With DFT (r2SCAN), we obtain for Ca4Pt8Al5GaSi2 [Cmm2] (two solute atoms far from each other) a d_min(Ga–Ga) of 5.882 Å.